Calculated properties

With HSE06 ΔSCF on r2SCAN+rVV10 geometries, we obtain for a surface Zr atom (bonded to 6 O, and to I of the adsorbate; 1.2 Å below the adsorbate-free surface's top heavy atom; one of 2 alike) beside intact adsorbed SiH2I2 on bare, unpassivated (-111) surface of the monoclinic polymorph of ZrO2 (coverage 0.75 per nm²) (remark: its lab check passed, but had no case like this; partly dissociated, with a bond stretched by over 18%; at best metastable, as a reacted form is lower; less sure for a transition metal in a compound) a core-level Zr 3d5/2 binding-energy shift (relative to the substrate's own line) of 0.10 eV.